Computed values

| crystal | symmetry | case | theory | result |
|---|---|---|---|---|
| HfO$_7$Si$_2$V | C2 | - | r²SCAN+U and HSE06 | high-frequency dielectric constant 3.21; ε$_{ionic}$ 5.37; refraction index 1.79; birefringence Δn 0.051; reflectivity below the band gap 0.080; electronic polarizability α$_e$ 13.0 Å³ per formula unit |
| B$_4$H$_{16}$KY | Cmcm | electrons | HSE06 with spin–orbit coupling | S at carrier concentration 1e+18 cm⁻³ and T = 600 K -669 uV/K; S at carrier concentration 1e+19 cm⁻³ and T = 600 K -471 uV/K; S at carrier concentration 1e+20 cm⁻³ and T = 600 K -276 uV/K; S at carrier concentration 1e+21 cm⁻³ and T = 600 K -102 uV/K |